compound  method  remark  minimum bond length from adsorbed-species iodine to surface silicon [angstrom]  minimum bond length from adsorbed-species iodine to surface zirconium [angstrom]  r(F–Si) within the adsorbate [angstrom]  r_max(Si–I), adsorbate-internal bonds [angstrom]
SiFI3 on Si-terminated ZrSi2(021) (cell axes c < a < b)  rev-vdW-DF2  some starts fell apart, so it may be short-lived  2.98  3.04  1.61  2.65